First-principles data

Compound & Symmetry & Theory & Remark & Result \\
\hline
SnAu$_{4}$SiS$_{6}$ & #8 & r²SCAN+SOC & - & harmonic average of the effective mass of holes over crystal directions 0.702 m_0 \\
YSbO$_{4}$ & #88 & AM05 & doubtful & harmonic average of the effective mass of holes over crystal directions 4.649 m_0 \\
AgBa$_{2}$P & #166 & r²SCAN & - & harmonic average of the effective mass of holes over crystal directions 1.110 m_0; Voigt–Reuss–Hill shear modulus 12.91 GPa; E$_{VRH}$ 32.67 GPa; elastic tensor component C$_{11}$ 44.39 GPa; elastic tensor component C$_{12}$ 13.90 GPa \\
NaK$_{3}$Cs$_{2}$H$_{4}$F$_{2}$ & #5 & r²SCAN & - & harmonic average of the effective mass of holes over crystal directions 2.216 m_0; highest phonon frequency at q = 0 for the cell used in the calculation 893.9 cm^-1 \\
Ca$_{4}$MgO$_{5}$ & #87 & GGA-PBEsol & - & harmonic average of the effective mass of holes over crystal directions 0.841 m_0; Voigt–Reuss–Hill shear modulus 82.77 GPa; E$_{VRH}$ 201.9 GPa; elastic tensor component C$_{11}$ 233.0 GPa; elastic tensor component C$_{12}$ 67.29 GPa \\
Fe$_{2}$SrS$_{4}$ & #87 & HSE03 & doubtful & harmonic average of the effective mass of holes over crystal directions 1.298 m_0 \\
BiSbS$_{2}$Br$_{2}$ & #2 & LDA & - & harmonic average of the effective mass of holes over crystal directions 0.997 m_0; Voigt–Reuss–Hill shear modulus 15.55 GPa; E$_{VRH}$ 40.11 GPa; highest phonon frequency at q = 0 for the cell used in the calculation 305.3 cm^-1; Poisson's ratio (Voigt–Reuss–Hill average) 0.290 \\
BaSrAg2Sb2 & P-3m1 & TASK & - & harmonic average of the effective mass of holes over crystal directions 0.110 m_0 \\
SrSiAs$_{2}$ & #122 & GGA-PBEsol & - & harmonic average of the effective mass of holes over crystal directions 0.234 m_0; Voigt–Reuss–Hill shear modulus 20.37 GPa; E$_{VRH}$ 53.70 GPa; elastic tensor component C$_{11}$ 115.0 GPa; elastic tensor component C$_{12}$ 48.07 GPa; elastic tensor component C$_{13}$ 31.18 GPa \\
Al$_{4}$AsSb$_{3}$ & #160 & r²SCAN & - & harmonic average of the effective mass of holes over crystal directions 0.219 m_0 \\
In$_{3}$Hg$_{2}$Li$_{3}$Te$_{8}$ & #81 & LDA & - & harmonic average of the effective mass of holes over crystal directions 0.236 m_0 \\
SnIn$_{2}$CdO$_{6}$ & #148 & PBEsol+D3 & doubtful & harmonic average of the effective mass of holes over crystal directions 1.780 m_0 \\
BaMgS2O8 & R-3 & r²SCAN & - & harmonic average of the effective mass of holes over crystal directions 2.867 m_0 \\
Al$_{2}$Ga$_{3}$As$_{2}$Sb$_{3}$ & #160 & r²SCAN+D3(BJ) & - & harmonic average of the effective mass of holes over crystal directions 0.147 m_0 \\
Sn2HfSiO8 & C2/m & mBJ & - & harmonic average of the effective mass of holes over crystal directions 2.005 m_0 \\
Ga$_{2}$AlP$_{3}$Ge$_{3}$S$_{3}$ & #157 & r²SCAN+D3(BJ) & - & harmonic average of the effective mass of holes over crystal directions 0.397 m_0; highest phonon frequency at q = 0 for the cell used in the calculation 434.4 cm^-1; ΔH$_{mix}$ relative to AlPGeS (P3m1) and GaPGeS (P3m1) -2.593 meV atom⁻¹ \\
Mg3ZnSe2Te2 & Amm2 & MN15-L & doubtful & harmonic average of the effective mass of holes over crystal directions 0.465 m_0 \\
GaBiO$_{3}$ & #26 & r²SCAN & - & harmonic average of the effective mass of holes over crystal directions 1.080 m_0 \\
AlGa$_{2}$P$_{2}$As & #119 & LDA & - & harmonic average of the effective mass of holes over crystal directions 0.216 m_0; Voigt–Reuss–Hill shear modulus 48.08 GPa; E$_{VRH}$ 121.6 GPa; elastic tensor component C$_{11}$ 160.3 GPa; elastic tensor component C$_{12}$ 35.44 GPa \\
VTaCaO$_{6}$ & #8 & vdW-DF2 & doubtful & harmonic average of the effective mass of holes over crystal directions 2.813 m_0 \\
As4O2SeS3 & P1 & HSE06+D3(BJ) & - & harmonic average of the effective mass of holes over crystal directions 0.472 m_0; Voigt–Reuss–Hill shear modulus 15.15 GPa; E$_{VRH}$ 36.70 GPa; highest phonon frequency at q = 0 for the cell used in the calculation 760.9 cm^-1; Poisson's ratio (Voigt–Reuss–Hill average) 0.211 \\
GaAsSiSe & #156 & HLE16 & - & harmonic average of the effective mass of holes over crystal directions 0.477 m_0 \\
Mg$_{4}$HgS$_{2}$Te$_{3}$ & #160 & GGA-PBEsol & - & harmonic average of the effective mass of holes over crystal directions 0.198 m_0 \\
ZnSe$_{2}$C$_{2}$O$_{6}$F$_{6}$ & #148 & MVS & - & harmonic average of the effective mass of holes over crystal directions 2.643 m_0 \\
Ta$_{2}$KCsO$_{6}$ & #225 & r²SCAN & doubtful & harmonic average of the effective mass of holes over crystal directions 1.456 m_0 \\
HgLi$_{2}$SiS$_{2}$Se$_{2}$ & #5 & PBEsol+D3(BJ) & - & harmonic average of the effective mass of holes over crystal directions 1.287 m_0 \\
AlAgSiS$_{4}$ & #82 & GGA-PBEsol & - & harmonic average of the effective mass of holes over crystal directions 1.334 m_0; Voigt–Reuss–Hill shear modulus 19.74 GPa; E$_{VRH}$ 51.31 GPa; elastic tensor component C$_{11}$ 62.31 GPa; elastic tensor component C$_{12}$ 22.65 GPa \\
Si2Sb2Te5Se & P1 & r²SCAN & - & harmonic average of the effective mass of holes over crystal directions 0.673 m_0 \\
Sn$_{5}$S$_{2}$Se$_{2}$Te & #160 & r²SCAN & doubtful: the gap is so narrow that the bands may be inverted & harmonic average of the effective mass of holes over crystal directions 0.272 m_0 \\
AgMgLiTe$_{2}$ & #119 & r²SCAN & - & harmonic average of the effective mass of holes over crystal directions 0.505 m_0 \\
W2S3Te & Pm & r²SCAN+D3(BJ) & - & harmonic average of the effective mass of holes over crystal directions 0.841 m_0 \\
CsInI2 & C2/c & GGA-PBEsol & - & harmonic average of the effective mass of holes over crystal directions 0.683 m_0; Voigt–Reuss–Hill shear modulus 2.62 GPa; E$_{VRH}$ 7.10 GPa; Poisson's ratio (Voigt–Reuss–Hill average) 0.356; polycrystalline longitudinal elastic wave velocity v$_{l}$ 1.655 km s⁻¹ \\